Simulation summary

rhombohedral RbBe₂RhF₈ in R3̄m was studied in r2SCAN shifted to the HSE06 gap, where its lowest photon energy with direct absorption coefficient α_dir ≥ 1 μm⁻¹ equals 4.69 eV, its calculated onset energy in excess of the band gap Eg equals 0.13 eV, its lowest photon energy with direct absorption coefficient α_dir ≥ 10 μm⁻¹ equals 6.28 eV, its α_direct at λ = 589 nm equals 0.00 per μm and its photovoltaic efficiency limit of a 0.5 μm film from direct optical transitions equals 0.0 %.

Within DFT-r2SCAN, Ca4Mg3In2 in P-3m1 is found to have an EFG Vzz (In) of 4.03 ×10²¹ V/m², an EFG asymmetry (In) of 0.00, an abs(CQ) for In of 75.1 MHz and a highest zero-field quadrupole resonance frequency of the In nuclei of 12.5 MHz.

Within DFT-r2SCAN, orthorhombic Ba₃TeO₄Cl₂ in Amm2 is found to have an EFG Vzz (Te) of -40.9 ×10²¹ V/m², an EFG asymmetry (Te) of 0.00, an EFG Vzz (O) of 9.96 ×10²¹ V/m², an EFG asymmetry (O) of 0.45, an abs(CQ) for O of 6.16 MHz and a highest zero-field quadrupole resonance frequency of the O nuclei of 1.78 MHz.

Within DFT-r2SCAN, Ti2Se in C2/m is found to have a Ti 3d projected DOS at the Fermi level (states/eV per Ti atom) of 0.80 and a Se 4p projected DOS at the Fermi level (states/eV per Se atom) of 0.068.

Within DFT-r2SCAN, tetragonal VFe₅Si₄ in P4/mmm is found to have a magnetic moment on the vanadium atom of 0.43 Bohr magnetons.

Within DFT-r2SCAN, rhombohedral Gd₆MoO₁₂ in R3̄ is found to have an EFG Vzz (Gd) of -25.5 ×10²¹ V/m², an EFG asymmetry (Gd) of 0.40, an abs(CQ) for Gd of 785 MHz, a highest zero-field quadrupole resonance frequency of the Gd nuclei of 403 MHz, an EFG Vzz (Mo) of 6.09 ×10²¹ V/m² and an EFG asymmetry (Mo) of 0.00.

tetragonal Sr₂MgIr₄Sb₃ in P4̄m2 was studied in DFT-r2SCAN, where its ε″ (interband, 0.5 eV) equals 45, its ε″ (interband, 0.75 eV) equals 35, its ε″ (interband, 1 eV) equals 33, its ε″ (interband, 1.25 eV) equals 22, its ε″ (interband, 1.5 eV) equals 16 and its ε″ (interband, 2 eV) equals 16.

orthorhombic Sb₄S₅Cl₂ in Pnma was studied in DFT-r2SCAN, where its non-SOC r2SCAN band gap equals 1.92 eV.

monoclinic Ca₄Al₂Si₂O₁₁ in C2 was studied in DFT-HSE06, where its calculated smallest direct band-gap energy Eg,dir equals 6.57 eV and its calculated energy gap including spin-orbit interaction equals 6.57 eV.

cubic ScCoPdIn in F4̄3m was studied in DFT-r2SCAN, where its ε″ (interband, 0.5 eV) equals 17, its ε″ (interband, 0.75 eV) equals 17, its ε″ (interband, 1 eV) equals 45, its ε″ (interband, 1.25 eV) equals 41, its ε″ (interband, 1.5 eV) equals 19 and its ε″ (interband, 2 eV) equals 14.

Within DFT-r2SCAN, hexagonal ScCr₂B₆ in P6/mmm is found to have a net spin moment of 0.37 μB/atom.

Within DFT-r2SCAN, hexagonal TaNi₆Al in P6₃/mmc is found to have an unscreened free-carrier plasma energy ħω_p of 2.09 eV, a minimum unscreened plasma energy over polarizations of 2.03 eV, an energy of the lowest plasmon mode of 16.65 eV, a solar absorptance of an opaque sample of 39 %, a visible light transmittance of a 10 nm film of 13 % and a spectral width of the hyperbolic regime of 0.00 eV.